DFT results

PET-MAD-S 1.6 (machine-learned potential) gives K2CaH3F [Immm, orthorhombic] (+1% biaxial strain parallel to (001), zero out-of-plane strain) (remark: without LO-TO splitting) a highest zone-center phonon of 1256 cm-1.
r²SCAN predicts that Ag2InGaO4 [R-3m] (2 + 2 superlattice) has a volume of 13.3 Å³/atom.
PET-OMAD-S (machine-learned potential) predicts that Ti2MoGa [P4/mmm, tetragonal] has a bulk modulus of 140 GPa.
LDA gives TiIr2Al [I4/mmm, tetragonal] a calculated band gap of 0.00 eV.
HSE06 gives ZrGa2 [P6/mmm] (+1.5% shear strain between [0001] and [11-20]) (remark: without LO-TO splitting) a highest zone-center phonon of 299 cm-1.
PBEsol gives CrPdFe4 [F-43m] (remark: doubtful) a density of states within about 0.4 eV of the Fermi level of 0.860 states/eV per atom, a spin polarisation near the Fermi level of -13.92 %, a shear modulus (Hill average) of 114.1 GPa, a Young's modulus (Hill average) of 283.6 GPa, an elastic constant C11 of 311.5 GPa and an elastic constant C12 of 119.5 GPa.
EAM (force field) predicts that WAl3 [Pmm2] (remark: doubtful: it relaxed to a cell whose proportions differ from the given one's by over 8%) has a volume of 17.3 Å³/atom.
rev-vdW-DF2 predicts that AlIn3 [P63/mmc, hexagonal] has a density of states within about 0.4 eV of the Fermi level of 0.464 states/eV per atom.
HSE06 predicts that CdSnPAs [I212121, orthorhombic] has a calculated smallest direct gap of 0.711 eV.
PET-OMat-S (machine-learned potential) gives Cs2V2Br5Cl [Amm2, orthorhombic] (remark: not the ground state) a lowest optical phonon at the zone centre (negative if imaginary) of 22.00 cm⁻¹.
r²SCAN predicts that Mo3WN2 [Pmm2, orthorhombic] (uniaxial [001] strain of +1%) has a lowest optical phonon at the zone centre (negative if imaginary) of 127.9 cm⁻¹.
HSE06+D3(BJ) gives Lu5N4 [R-3m, rhombohedral] a calculated band gap of 0.00 eV.
MS2 gives CsAlSeS [Ama2, orthorhombic] (uniaxial [001] strain of +1%) a volume of 36.6 Å³/atom.
HSE06 predicts that RbGeH2 [C2, monoclinic] has a bulk modulus of 9 GPa.
r²SCAN gives Al3P2As [C222, orthorhombic] a lowest optical phonon at the zone centre (negative if imaginary) of 112.7 cm⁻¹, a mean lattice thermal conductivity at 300 K of 45.96 W/(m K) and a mean lattice thermal conductivity at 300 K with a single isotope of each element of 45.96 W/(m K).
MACE-MPA-0 (machine-learned potential) gives VMo3N4 [P-3m1, trigonal] a lowest optical phonon at the zone centre (negative if imaginary) of 113.0 cm⁻¹.
PBEsol gives MgCu2SiTe4 [I-42m] (remark: doubtful) a mean electronic relative permittivity of 11.24 and a long-wavelength refractive index (mean over directions) of 3.353.
r²SCAN predicts that Ag2MnZrSe4 [Fmm2] has a volume of 27.0 Å³/atom.
MACE-MPA-0 (machine-learned potential) predicts that HfV3Si2C6 [P3m1, trigonal] (remark: without LO-TO splitting) has a highest zone-center phonon of 626 cm-1.
r2SCAN+D3(BJ) gives Pt2SeS3 [P-3m1, trigonal] a calculated band gap of 0.54 eV.
r2SCAN+SOC predicts that Ba2La4SO7 [R3m, rhombohedral] (biaxial ε∥ = +1.5%, (0001) plane) has an energy relative to the unstrained cell of 4.456 meV/atom and a mean in-plane stress, positive in tension of 2.165 GPa.
r²SCAN predicts that Fe2RuCd3 [P4/mmm, tetragonal] (remark: doubtful: the cell is unstable against strain in DFT) has an elastic constant C11 of 46.98 GPa, an elastic constant C12 of 67.08 GPa, an elastic constant C13 of 133.0 GPa, an elastic constant C33 of 176.0 GPa and an elastic constant C44 of 51.45 GPa.
PBEsol gives ZnN6 [C2] a static dielectric constant of 5.1.
PET-OMat-S (machine-learned potential) gives Cd3ZnSTe3 [Amm2, orthorhombic] a volume of 32.0 Å³/atom.